Simulation summary

Calculations on Pt (Fm-3m) with PBE yield a density ρ of 20.73 g cm⁻³, a mean nearest-neighbor separation of 2.806 Å, a cell parameter a of 3.968 Å and a mean distance d_avg of the 12 nearest atoms from the Pt site of 2.806 Å. When it is measured, the density is 21.45 g/cm³ (pure) and a = 3.924 Å (291 K, X-ray diffraction). With PBE, we obtain for orthorhombic CuGe3Te4 (Cmmm, No. 65) a density ρ of 6.535 g cm⁻³, a mean nearest-neighbor separation of 2.890 Å, a cell parameter a of 8.282 Å, a unit cell dimension b of 11.72 Å, a c-axis lattice parameter of 4.146 Å and a mean distance d_avg of the 6 nearest atoms from the Cu site of 2.853 Å. With PBE, we obtain for trigonal CdZn2Se3 (P3m1, No. 156) a density ρ of 5.183 g cm⁻³, a mean nearest-neighbor separation of 2.513 Å, a cell parameter a of 4.159 Å, a c-axis lattice parameter of 10.27 Å and a mean distance d_avg of the 4 nearest atoms from the Se site of 2.556 Å. With PBEsol, we obtain for orthorhombic dirhodium phosphide (Pnma, No. 62) a density ρ of 10.10 g cm⁻³, a mean nearest-neighbor separation of 2.285 Å, a cell parameter a of 5.799 Å, a unit cell dimension b of 3.821 Å, a c-axis lattice parameter of 7.026 Å and an average distance from the Rh site to its first coordination shell of 2.717 Å. In experiments on Rh2P (cubic, Fm-3m), the density is 9.13 g/cm³. With PBE, we obtain for trigonal CaHgZn2S4 (P3m1, No. 156) a density ρ of 4.259 g cm⁻³, a mean nearest-neighbor separation of 2.451 Å, a cell parameter a of 4.056 Å, a c-axis lattice parameter of 13.67 Å and a mean distance d_avg of the 4 nearest atoms from the Ca site of 2.656 Å. Calculations on orthorhombic ordered Hf0.75Zr0.25N (Cmmm, No. 65) with PBEsol yield a density ρ of 12.32 g cm⁻³, a mean nearest-neighbor separation of 2.244 Å, a cell parameter a of 6.385 Å, a unit cell dimension b of 9.032 Å, a c-axis lattice parameter of 3.192 Å and a mean distance d_avg of the 6 nearest atoms from the Zr site of 2.284 Å. With PBE, we obtain for trigonal GaAlNSb (P3m1, No. 156) a density ρ of 5.312 g cm⁻³, a mean nearest-neighbor separation of 2.276 Å, a cell parameter a of 3.165 Å, a c-axis lattice parameter of 16.76 Å and a mean distance d_avg of the 4 nearest atoms from the N site of 1.935 Å. Calculations on rhombohedral bismuth(III) sulfide (R-3m, No. 166) with PBE+D3(BJ) yield a density ρ of 6.707 g cm⁻³, a mean nearest-neighbor separation of 2.778 Å, a cell parameter a of 4.013 Å, a c-axis lattice parameter of 27.39 Å and an average distance from the S site to its first coordination shell of 2.848 Å. In experiments on Bi2S3 (bismuthinite, Pnma), the density is 6.78 g/cm³ (natural mineral). Calculations on GeGa2Te4 (I-4m2) with r2SCAN yield a density ρ of 6.245 g cm⁻³, a mean nearest-neighbor separation of 2.789 Å, a cell parameter a of 5.821 Å, a c-axis lattice parameter of 11.34 Å and a mean distance d_avg of the 6 nearest atoms from the Ga site of 2.866 Å. Calculations on trigonal Hf3ZrNb2N6 (P-3m1, No. 164) with r2SCAN yield a density ρ of 10.92 g cm⁻³, a mean nearest-neighbor separation of 2.228 Å, a cell parameter a of 3.175 Å, a c-axis lattice parameter of 15.62 Å and a mean distance d_avg of the 6 nearest atoms from the Zr site of 2.324 Å. With PBE, we obtain for rhombohedral PbSb2P2I2 (R3m, No. 160) a density ρ of 6.217 g cm⁻³, a mean nearest-neighbor separation of 2.936 Å, a cell parameter a of 3.975 Å, a c-axis lattice parameter of 44.88 Å and a mean distance d_avg of the 3 nearest atoms from the Pb site of 2.780 Å. With PBE, we obtain for cubic Ta7W (Im-3m, No. 229) (+1.5% (001) biaxial strain) a density ρ of 16.61 g cm⁻³, a mean nearest-neighbor separation of 2.867 Å, a minimum first-shell distance around Ta of 2.867 Å, a largest Ta–ligand distance in the first coordination shell of 2.867 Å and an out-of-plane strain ε⊥ for the (001) orientation of -1.742 %.